Computed values

transition-state theory on HSE06-D3(BJ)//r2SCAN+rVV10 predicts that dicarbonyl(cyclopentadienyl)(ethyl)ruthenium adsorbed on a full inhibitor layer of bis(dimethylamino)dimethylsilane (bound by SiMe2(NMe2)2 + H* → SiC4H12N* + C2H7N; 0.7 per nm²) on SiOCH model surface of methylated a-SiO2 (2.8 Si-CH3/nm², 1.4 OH/nm²) (surface cell area 1.45 nm²) (remark: not checked against measurements; one patch of a glass that a learned potential made; the slab may have a lower form; with estimated vibrations) has an Arrhenius desorption activation energy of the intact molecule at 250 °C of 0.61 eV, a log10 of the first-order rate constant for molecular desorption in s⁻¹ at 150 °C of 10.6, a log10 of the first-order rate constant for molecular desorption in s⁻¹ at 250 °C of 12.0 and a log10 of the first-order rate constant for molecular desorption in s⁻¹ at 350 °C of 13.0.

r2SCAN + Boltzmann transport with a constant mean free path gives Cu4Nb5Si4 (space group I4/m) (r²SCAN geometry) (remark: this method missed its lab check; the bands' parts of the mean Hall coefficient nearly cancel, so unequal scattering could change even its sign) a 295 K ordinary Hall coeff. (low field, B along a, − for electrons, + for holes) of 1.61 ×10⁻¹⁰ m³/C, a low-field ordinary Hall coeff. (295 K, B ∥ c, n-type negative) of -6.69 ×10⁻¹⁰ m³/C and an ordinary ⟨RH⟩ (295 K, B → 0, orientation average) of -1.15 ×10⁻¹⁰ m³/C.

r2SCAN predicts that an In atom (bonded to 5 O; to 6 O without the defect; 3.37 Å from the defect) at an O vacancy holding one H (charge -1; as H on metal; the missing O was bonded to 2 In and 1 Ga; nearest metals In at 1.6 Å, In at 2.0 Å, In at 2.9 Å, In at 3.5 Å and Ga at 3.5 Å) in low-density a-InGaZnO4 model with ρ = 5.24 g·cm⁻³ (remark: not checked against measurements; a learned potential made the glass; metals trap two of the electrons, and in HSE06 such forms are almost never as stable as charge +1; without the cell's charged background, about 0.2 eV higher per unit of positive charge; with the core hole its sign may differ) has an initial-state In 1s core-level shift (CLS) from the mean In binding energy in the defect-free film of -0.01 eV and an initial-state indium 1s core-electron binding energy minus that of the same atom without the defect of -0.04 eV.

rev-vdW-DF2 gives an ordered monolayer of the carboxylic acid C7H6O2 (R-COOH → RCOO* + ½ H2, R = phenyl) on adsorbate-free Co(0001) surface (packing density 3.81 molecules/nm², 2 per supercell) (remark: not checked against measurements) a ΔE_rxn per molecule (vs uncoated surface + gas, negative if favourable) of -1.36 eV, an area-normalized reaction energy with respect to the uncoated substrate and the vapor (negative values favorable) of -5.2 eV/nm² and a Φ_bare of 5.23 eV.

HSE06 on r2SCAN geometries predicts that the recoil ejection of Cl from the surface of (2×1)-reconstructed Si(100) surface with one H per dimer atom, of which 6.8 per nm² are then replaced with Cl (outermost Cl coordinated to 1 Si of the surface, kicked straight out along the normal, lateral cell area 1.18 nm², 0 K) (remark: the same calculation in r2SCAN missed its lab check on differences between elements' cohesive energies) has an energy cost of removing a neutral chlorine atom with all atomic positions fixed of 4.06 eV.

PBEsol gives wurtzite AlN with 16.7% Mg and 16.7% Ti on the cation sublattice ((0001) film, +2% biaxial strain, one Al32Mg8Ti8N48 SQS) (remark: not checked against measurements) a static dielectric constant in the c-plane, strain-clamped of 10.31 and a static dielectric constant along c at fixed strain of 14.00.

HSE06 on r2SCAN+rVV10 geometries gives non-polar orthorhombic (Pbcn) HfO2 with In on 18.8% of the cation sites and compensating vacancies on 4.69% of the O sites (stress-free, one quasi-random Hf26In6O61 cell) (remark: not checked against measurements) a calculated energy band gap (counting any defect levels) of 4.5 eV.

PBEsol gives a single Ir adatom at an Ru-substituted A-type step of Ir(111), with every second edge atom replaced by Ru (remark: the added element's arrangement is assumed) a shortest distance to an Ir atom at the bottom of the step of 2.52 angstrom, a Bader charge at the step's foot of -0.10 e and a magnitude of the Hirshfeld-partitioned spin moment at the step foot of 0.00 μ_B.

harmonic transition-state theory on rev-vdW-DF2 predicts that SiCl3* → SiCl2* + Cl* on Mo(111) (remark: this method missed its lab check on barriers; further bonds break past the saddle) has a decadic logarithm of the forward rate coefficient in s⁻¹ at 200 °C of 10.6, a decadic logarithm of the forward rate coefficient in s⁻¹ at 300 °C of 11.0, a decadic logarithm of the forward rate coefficient in s⁻¹ at 400 °C of 11.3 and a common logarithm of the rate constant of the back reaction in s⁻¹ per site, at 300 °C and unit coverages of 4.0.

PBEsol ΔSCF on r2SCAN+rVV10 geometries gives a Hf atom (in C6H15HfN2; bonded to 2 N and C, and to 2 O of the surface) of the adsorbed product of the step O-Hf(NEtMe)3* → O-Hf(NEtMe)(NMeCHMe)* + HNEtMe (earlier: Hf(NEtMe)4 binds at O-H and loses NEtMe as HNEtMe) on hydroxylated monoclinic HfO2(-111), with 2.3 terminal OH and 2.3 bridging OH per nm² (coverage 0.76 per nm²) (remark: its lab check passed, but had no case like this; the product may have lower forms; less sure for a transition metal in a compound) a hafnium 4f7/2 core-electron binding energy shift (ΔCEBE) from the same level in the substrate of -0.79 eV.

r2SCAN+rVV10 gives Me2NNH2 adsorbed on bare Cu(111) (associative (non-dissociative) adsorption at 1.14 nm⁻²) a q_ads (Bader, net) of 0.09 e and an adsorbate-induced work-function shift, Δφ of -1.72 eV.

rev-vdW-DF2 gives TiCl4 on clean TiN(100) (associative (non-dissociative) adsorption at 0.86 nm⁻²) a d_min(Ti_ads-N_surf) of 1.95 angstrom.

harmonic transition-state theory on r2SCAN+rVV10//rev-vdW-DF2 gives the reaction RuO3(OH)* → RuO3* + OH* on Ru(10-11) (remark: the same calculation in rev-vdW-DF2 missed its lab check on barriers) a common logarithm of the rate constant of the back reaction in s⁻¹ per site, at 300 °C and unit coverages of 7.4.

r2SCAN+rVV10 predicts that antipolar orthorhombic (Pbca) Hf0.5Zr0.5O2 doped with 6.25 cat.% Cr, charge-compensated by oxygen vacancies on 1.56% of the O sites (fully relaxed Hf15Zr15Cr2O63 supercell, one special quasi-random structure) (remark: not checked against measurements) has an energy difference from the polar Pca2_1 phase, E − E(Pca2_1) of -10.1 meV per formula unit.

r2SCAN+rVV10 gives the reaction N-H* + BCl3 → N-BCl2* + HCl on a-Si3N4 with an areal density of 4.3 per nm² for NH2 and 4.3 per nm² for NH (surface cell area 1.16 nm²) (remark: its edge-sharing tetrahedra may be unusually reactive; one patch of a glass that a learned potential made; the slab has a lower form) a r(B–N) for the bond formed, product structure of 1.38 angstrom.

transition-state theory on optB88-vdW//r2SCAN+rVV10 gives the reaction O-H* + WF6 → O-WF5* + HF on amorphous Al2O3 with 7.2 OH per nm² (1.11 nm² cell, gas at 10 Pa) (remark: r2SCAN+rVV10 missed its lab check on sticking probabilities; a higher saddle may lie on the way; includes a surface proton's move; one patch of a glass that a learned potential made; other bonds change too; the slab has a lower form) an activation energy for reaction out of the adsorbed state from the Arrhenius equation at 250 °C of 0.98 eV and a log10 of the forward rate constant from the adsorbed state (s⁻¹) at 250 °C of 4.4.